Simulation summary

Within r2SCAN+rVV10, a neutral Mo vacancy (site 1 of 4) in Mo2SeTe3 (space group P3m1) (36-atom cell) (remark: doubtful) is found to have a net spin moment of the cell of 0.500 μB and a largest spin moment on one atom of 0.048 μB.
The (100) surface of CoNiSi4 (space group P4/nmm) (3.8 Å film) was studied in DFT-PBE, where its work function equals 4.6 eV.
Within DFT-PBEsol, the (010) surface of W2GeSi3 (space group Amm2) (6.9 Å film) is found to have a surface energy of 2.3 J/m².
Si6CSnGe4 (space group Cm) was studied in SevenNet-0 (machine-learned potential), where its formation energy equals 0.2 eV per atom.
Within hybrid DFT (HSE06), SrCaRu2O6 (space group I-42m, no. 121) is found to have a largest spin moment on one atom of 1.135 μB.
SnSi2Ge3 (space group I-4m2) was studied in DFT-PBE, where its formation energy equals 0.1 eV per atom.
A neutral F interstitial in Mo2Se3Te (space group P3m1) (24-atom cell) was studied in vdW-DF-C09 (remark: doubtful: the moment doesn't fit the electron count, so bands are partly filled on this k-mesh), where its net spin moment of the cell equals 0.875 μB and its largest spin moment on one atom equals 0.226 μB.
Within DFT (r2SCAN), a neutral palladium-site vacancy (V_Pd) in half-Heusler HfPdSn (space group F-43m, no. 216) (24 atoms/cell) is found to have a mean outward shift of the defect site's first shell of neighbours of -0.093 Å and a largest shift of a host atom of 0.106 Å.